Calculated properties

formula, system, theory, remark, result
a-WO₃, one H2 molecule, r2SCAN+rVV10, "not checked against measurements; a learned potential made the glass; its cells are open ones, with large voids; in some cells a lower path may be missing, or a structure isn't fully relaxed, or the top is approximate, as no saddle converged", "median diffusion barrier over 3 cells (highest point on the lowest-barrier path through the glass, relative to the lowest-energy site) 0.08 eV; E_diff incl. ZPE (top of easiest path through the glass vs. lowest site, median of 3 cells) 0.04 eV"
amorphous Si₂₈B₂₄N₅₄C₈H₁₀ cell representing SiBCN with 8 at.% H, "one Xe atom, at one cell's bottleneck, in a ring of 8 Si, 3 B and 11 N atoms, centred 1.71 Å from the nearest atom of the undisturbed glass, closest contact Xe to H 2.51 Å", r2SCAN on r2SCAN+rVV10 geometries, not checked against measurements; the glass is a bond-switching model; counted from a lower form of the glass, E_a for diffusion (highest transition state on the easiest route through the glass vs. the most stable site) 3.47 eV